First-principles data

[a mean-field microkinetic model on r²SCAN+rVV10//rev-vdW-DF2 (worse than guessing on published processes)] thermal ALD cycle Mo(CO)6 / purge / CH3OH / purge for Mo on Mo(321), doses: 10 Pa for 2 s then 100 Pa for 10 s, with 5 s purges (remark: this model missed its lab check; every site acts as a step edge in the model; the model has no sink for the precursor's carbon, so any that stays limits growth; saturation is unsure, as dense layers rebuild the surface; no growth of Mo, with solid C favoured; that may be false, as this functional puts deposition too far uphill; the precursor alone deposits more if its residues can form a compound): net Mo GPC at 200 °C = 0.00 atoms/nm², net Mo GPC at 300 °C = 0.00 atoms/nm²